Computed values

| formula | space group | functional | aggregate shear-wave velocity VS [km/s] | Debye temperature (elastic) [K] |
|---|---|---|---|---|
| orthorhombic Sr2Ni2Si5Ge | Amm2 | MACE-MPA-0 (machine-learned potential) | 3.266 | 414.6 |
| triclinic AgAlSiTe3Se | P1 | PET-OMAD-S (machine-learned potential) | 1.888 | 205.2 |
| Rb2InAlS4 | P2/m | PBEsol | 2.638 | 307.2 |
| trigonal Li3Y2ScS3Te3 | P31m | PET-MAD-S 1.6 (machine-learned potential) | 2.235 | 251.8 |
| monoclinic AlIn2BNP3 | Cm | PBEsol | 3.157 | 402.5 |
| orthorhombic NbNiIrPt | Pmmm | PBEsol | 2.954 | 406.3 |
| MnHgCl2 | C2/m | PBEsol | 1.065 | 119.9 |
| monoclinic CdHg3SSe3 | Pm | Stillinger-Weber (force field) | 1.751 | 193.9 |
| orthorhombic VMo | Cmmm | r²SCAN | 2.909 | 400.4 |
| trigonal InAl5As4P2 | P3m1 | PBEsol | 3.183 | 372.3 |
| TaNbP2O10 | Amm2 | HSE06 | 3.104 | 437.8 |
| orthorhombic Al3GaSb2Bi2 | Fmm2 | MACE-MPA-0 (machine-learned potential) | 1.976 | 208.6 |
| rhombohedral LiZnH3 | R-3c | HISS | 2.693 | 416.7 |
| monoclinic CdZn2SeTeS | Cm | PBEsol | 2.037 | 233.1 |
| Al2NP | Pmm2 | PBEsol | 4.389 | 596.9 |
| orthorhombic NbMo4Si | Amm2 | PET-OMat-S (machine-learned potential) | 2.321 | 312.8 |